DFT results

Calculations on gaseous Ni(C2H4) (name: (ethylene)nickel) with ωB97M-V without VV10//ωB97X-D3(BJ) (remark: not checked against measurements) yield a mean static electronic polarizability of 8.53 Å³.
With r2SCAN+rVV10, we obtain for single Au atom on freestanding graphene containing a C monovacancy at 2% biaxial tension (remark: this method missed its lab check) a binding energy (at its deepest site, against the free atom, positive if bound) of 3.22 eV, an energy relative to the free atom (at the transition state for passing through) of -1.25 eV, an energy relative to bulk Au (at its deepest site) of 0.59 eV, an energy relative to bulk Au (at the transition state for passing through) of 2.56 eV, an energy relative to an adatom on the pristine sheet (at its deepest site) of -2.68 eV and an energy relative to an adatom on the pristine sheet (at the transition state for passing through) of -0.71 eV.
With PBEsol, we obtain for the Ni surface vacancy on CsCl-structured NiAl(211) with mixed Al–Ni termination (without surface reconstruction) (remark: not checked against measurements) an effective formation energy (against the bulk, stoichiometric crystal at 300 °C) of 0.17 eV.
Calculations on an In atom (bonded to 5 O at 2.10 to 2.14 Å) in amorphous In-Ga-Zn-O (In:Ga:Zn = 5:1:3) (quenched sample no. 3, free of defects) with r2SCAN (remark: such values missed their lab check, which had only other elements; a learned potential made the glass) yield a quadrupole coupling C_Q of ¹¹⁵In of 173 MHz and a field-gradient asymmetry η of 0.55.
With r2SCAN+rVV10//rev-vdW-DF2, we obtain for the reaction MoHCl4* → MoCl4* + H* on Mo(110) (remark: this method puts whole depositions too far uphill) a reaction energy (each species adsorbed separately) of -1.16 eV.
Calculations on the gas-phase dissociative ionization e⁻ + V(NH2)4 → V(NH2)3⁺ + NH2 + 2 e⁻ with r2SCAN-D4//ωB97X-D3(BJ) (remark: not checked against measurements) yield a thermochemical threshold energy at 0 K of 10.03 eV.
Calculations on a lone rhodium adatom at a B step on Rh(111) whose edge has antimony in every second site with RPBE (remark: the same calculation in r2SCAN+rVV10 missed its lab check on barriers; the adatom is metastable, as it's lower once it enters or rearranges the surface; the added element's arrangement is assumed) yield a hopping barrier on the upper terrace of 0.191 eV, a hopping barrier along the step's foot of 0.576 eV, a barrier for descending the step by a hop, from its upper edge of 0.576 eV, a Ehrlich-Schwoebel barrier by a hop (descent saddle less terrace saddle) of 0.577 eV, a barrier for descending the step by exchange, from its upper edge of 0.298 eV and a Ehrlich-Schwoebel barrier by exchange (descent saddle less terrace saddle) of 0.299 eV.
Calculations on an O atom (in C5H3F6O2; bonded to H and C; donating an H bond to O) of reacted hexafluoroacetylacetone (enol) (turned into C5H3F6O2 (with H from the slab, on Si)) on H/Si(100)-(2×1) (1 ML, one H per dimer atom) (surface coverage 0.85 nm⁻²) with r2SCAN on r2SCAN+rVV10 geometries (remark: other products may be lower) yield a Bader charge of O (ground state) of -1.17 e, a Bader charge of O (with the core hole, counting its charge) of -0.75 e and an adsorbate's gain of Bader electrons with the core hole (which overstates the charge transfer) of 0.10.
With HISS, we obtain for V_O with added F near the a-SiO2/a-InGaZnO4 interface (model 2) (0.4 Å into the a-SiO2 from interface 1) (remark: one site in one model; one charge is only metastable; includes a wider rearrangement of the stack; the same calculation in HSE06 missed its lab check) a transition level above valence band of amorphous InGaZnO4 (+1/0) of 5.35 eV and a transition level above valence band of amorphous InGaZnO4 (+1/-1) of 4.36 eV.
With LAK on r2SCAN geometries, we obtain for an In atom (bonded to 5 O; 3.02 Å from the defect) at interstitial H (charge -1; as a hydroxyl; nearest metals Ga at 2.2 Å, Ga at 2.5 Å, Ga at 2.7 Å, Zn at 2.8 Å and In at 3.0 Å) in InGaZnO4 (amorphous) (remark: such values missed their lab check, which had only other elements; a learned potential made the glass; metals trap two of the electrons, and in HSE06 such forms are almost never as stable as charge +1; includes a lasting rearrangement of the glass) a quadrupole coupling C_Q of ¹¹⁵In of 222 MHz.
With PBEsol, we obtain for Y-doped layered hexagonal GaN (50% of cation sites, layers held flat) (fully relaxed, single Ga24Y24N48 SQS) (remark: not checked against measurements) an energy relative to the wurtzite phase of 124.3 meV per formula unit.
With ωB97X-D3(BJ), we obtain for gaseous n-C3F7OCF=CF2 (name: perfluoro(propyl vinyl ether)) a least positive Hirshfeld charge on one F atom of -0.07 e, a most positive Hirshfeld charge on one F atom of -0.05 e, a least positive Hirshfeld charge on one C atom of 0.09 e, a most positive Hirshfeld charge on one C atom of 0.22 e and a Hirshfeld charge on the O atom of -0.13 e.
Calculations on NaTl-type LiCd [Fd-3m] (r2SCAN structure) with HSE06 + Boltzmann transport with a constant relaxation time (remark: the same calculation in r2SCAN missed its lab check on Hall coefficients for a constant mean free path) yield an ordinary weak-field Hall coefficient at 295 K (negative if electron-like) of 1.09 ×10⁻¹⁰ m³/C.
With harmonic transition-state theory on optB88-vdW//rev-vdW-DF2, we obtain for the reaction Ru(chd)(CO)3* → Ru(cyclo[CH2CHCHCHCHCH])(CO)3* + H* on Al-terminated RuAl(100) (chd: 1,3-cyclohexadiene) (remark: the same calculation in rev-vdW-DF2 missed its lab check on barriers; an adsorbed state has a lower form, perhaps behind a barrier; the barrier may be too low, as DFT didn't follow the whole path) a log10 of the forward rate constant in s⁻¹ (200 °C) of 8.1, a log10 of the forward rate constant in s⁻¹ (300 °C) of 9.2 and a log10 of the forward rate constant in s⁻¹ (400 °C) of 10.0.
Calculations on monoclinic P21/c ZrO2 co-doped with La (6.25%) and Nb (6.25%) on the cation sublattice (Zr28La2Nb2O64 SQS supercell, one configuration, matched to the polar phase's (001) plane at -2% biaxial strain, own lowest-energy orientation) with LDA (remark: not checked against measurements) yield a mean static permittivity (at fixed strain) of 20.0, a static permittivity normal to the film (at fixed strain, with its long axis along the film's normal and its twofold axis in the film's plane) of 16.8, a mean optical permittivity of 5.44, a lowest principal static permittivity (at fixed strain) of 16.6, a middle principal static permittivity (at fixed strain) of 21.0 and a highest principal static permittivity (at fixed strain) of 22.4.
With rev-vdW-DF2//r2SCAN+rVV10, we obtain for the reaction Ru(tmm)(CO)3 → Ru(tmm)(CO)2* + CO* (Ru(tmm)(CO)3 = tricarbonyl(trimethylenemethane)ruthenium) at a full inhibitor layer of 1-hexyne (bound by BuCCH → C6H9* + ½ H2; 5.6 per nm²) on TiN(100) (clean surface) (surface cell area 1.78 nm²) (remark: not checked against measurements; the inhibitors move aside, over an unknown barrier) a reaction energy (from the separated reactants to the adsorbed products) of 1.67 eV.